Simulation summary

crystal & case & functional & remark & result \\
\hline
F/NH-terminated β-Si$_3$N$_4$(0001) (6.0 F/nm², 6.0 NH/nm²) & etch step (*N)2SiF2 + HF(g) → (*N)SiF3 + *NH (HF breaking the Si-N back bond; once the site has reacted with 1 HF; the site also has a dative bond to *NH2), periodic slab with a lateral area of 1.50 nm² & HSE06-D3(BJ)//r²SCAN+rVV10 with a ωB97M-V cluster correction & r2SCAN+rVV10 missed its lab check on barriers; other bonds change too & backward activation energy E$_a$,b 2.30 eV \\
α-cristobalite SiO2(101) with 4.9 Si-H per nm² & etch step (*O)3SiH + HF(g) + NH3(g) → (*O)2SiHF + *OH + NH3(g) (HF breaking the Si-O back bond, with NH3 as the proton's relay), periodic slab with a lateral area of 1.63 nm² & r²SCAN+rVV10 & this method missed its lab check on barriers; a higher saddle may lie on the way; the saddle covers only a later part of the step; the saddle covers only part of the step & transition-state energy relative to the adsorbed products 0.09 eV \\